| formula | space group | case | theory | γ_surf [J/m^2] |
|---|---|---|---|---|
| Ru2B | P-3m1 | (01-12) surface | DFT-r2SCAN | 1.9 |